Calculated properties

| crystal | space group | case | theory | remark | result |
|---|---|---|---|---|---|
| gaseous SeMe(NHtBu)⁺ | - | doublet, cation of: (tert-butylamido)(methyl)selenium | ωB97X-D3(BJ) | the ion is at best metastable | Se-C distance (center to ligand) 1.920 Å; Se-N distance 1.757 Å; C-Se-N angle 98 degrees |
| monoclinic HfO₂ | P2₁/c | Lu at the Hf position neighboring La at the Hf position, charge -1, spin 1/2, about C1 symmetry, nucleus: La with 7 O at 2.24 to 2.45 Å, part of the defect, 2.3 Å from the atom with the most spin | DD-PBE0 on HSE06 geometries | this charge is never the stable one | net spin on the atom (in its Voronoi cell) 0.033 electrons |
| breakup of surface-bound CH₃OH into adsorbed CH₃ and OH fragments on the (111) face of iridium already carrying 2.9 CH₂CHCH₂ per square nanometer | - | 1.03 nm² cell | optB88-vdW//rev-vdW-DF2 | the same calculation in rev-vdW-DF2 missed its lab check on clean surfaces' barriers; the program warned about an electronic state; a lower path, on which other bonds change too, may exist; it binds differently on the clean surface | energy of the transition state less that on the clean surface, both relative to the gas 0.02 eV |
| uncoated RuO₂(110) substrate | - | ordered monolayer of the phosphonic acid C8H19O3P (R-PO(OH)2 → RPO3H* + H*, R = octyl, H* on a surface anion), 3.4 molecules per nm², 2 per cell | BEEF-vdW on rev-vdW-DF2 geometries | this kind of calculation missed its lab check; r2SCAN+rVV10's magnetism here may be an artefact; such changes were mostly too negative; without spin, though the layer may be magnetic | change in work function on coating -0.23 eV |
| gaseous TeOF4 | - | name: tetrafluorooxotellurium | G0W0@ωB97X-D3(BJ)//ωB97X-D3(BJ) | not checked against measurements | binding energy of occupied level 14 (counted from the highest, with levels of like energy grouped) 39.7 eV |
| interstitial O near the interface in model 2 of a-SiO₂ on a-InGaZnO₄ | - | 1.9 Å into the amorphous SiO2 from interface 2, bonded to 1 O at charge +1, bonded to 1 In + 1 Si at charge -2, Fermi level at the VBM of amorphous InGaZnO4, against O2 molecules | HISS | one site in one model; includes a wider rearrangement of the stack; the defect moves or rebonds away from this site; not converged with the cell's size; not checked against measurements | formation energy (charge -1) 3.79 eV; formation energy (charge -2) 5.39 eV |
| single Bi adatom on clean GaAs(110) | - | - | r²SCAN+rVV10 | this method missed its lab check on barriers | hopping diffusion barrier in the easiest direction 0.392 eV; hopping diffusion barrier in the second easiest direction 1.221 eV |
| wurtzite ZnO | - | N at the O position neighboring Ag at the Zn position, charge +2, spin 1, about Cs symmetry, nucleus: O with 4 Zn at 1.91 to 2.06 Å, 4.68 Å from the atom with the most spin | PBEsol on HSE06 geometries | - | isotropic ¹⁷O hyperfine coupling a 2.61 MHz; axial ¹⁷O hyperfine coupling b (A∥ = a + 2b) 0.73 MHz; net spin on the atom (in its Voronoi cell) -0.007 electrons |
| rhombohedral LaAlO3 | R-3c | N on O's site next to a vacancy of La, charge +2, atom: Al with 5 O at 1.77 to 1.89 Å, 2.1 Å from the defect | r2SCAN | - | Bader charge of Al (ground state) 2.48 e; change in the Bader charge of Al (from the perfect crystal) -0.04 e |
| 4H-SiC with SiO₂ films on its polar faces | - | C atom (bonded to 4 Si at 1.91 to 1.94 Å; 3.1 Å from the defect's centre; 0.5 Å into the 4H-SiC from the interface at the C face (000-1) of 4H-SiC) at a C dangling bond (backed by three Si) with N in place of the C (charge 0; 0.9 Å into the 4H-SiC from the interface at the C face (000-1) of 4H-SiC) in a stack | PBEsol ΔSCF on HSE06 geometries | atoms' shifts narrowly missed their lab check; one small model of the interface | core-level C 1s binding-energy shift (relative to the mean line inside the 4H-SiC without the defect) 0.65 eV; initial-state part of the C 1s shift (relative to the mean line inside the 4H-SiC without the defect) 0.57 eV; final-state (screening) part of the C 1s shift (relative to the mean line inside the 4H-SiC without the defect) 0.08 eV |
| amorphous Ga-Zn oxide (Ga:Zn = 1:1) | - | O atom (neighbours Ga at 1.86 Å (which has 4 O), Ga at 1.93 Å (4 O), Ga at 1.97 Å (4 O); 1.86 Å from the defect) at an O vacancy (charge +2; the missing O was bonded to 2 Ga and 1 Zn; nearest metals Ga at 2.0 Å, Ga at 2.4 Å, Zn at 2.7 Å, Ga at 3.5 Å and Ga at 3.7 Å) | r2SCAN | not checked against measurements; a learned potential made the glass; without the cell's charged background, about 0.2 eV higher per unit of positive charge; with the core hole its sign may differ | initial-state O 1s binding-energy shift (relative to its element's mean in the defect-free film) 0.82 eV; initial-state O 1s binding-energy shift (relative to the same atom without the defect) 0.58 eV |
| N₂H₄ adsorbed on Mo(110) with a precoverage of 2.7 N(CH₃)₂ nm⁻² | - | 1.12 nm² cell | r²SCAN+rVV10//rev-vdW-DF2 | the same calculation in rev-vdW-DF2 missed its lab check on clean surfaces | adsorption energy (negative if bound) -1.45 eV; change in adsorption energy from the clean surface (positive if weaker) 0.43 eV |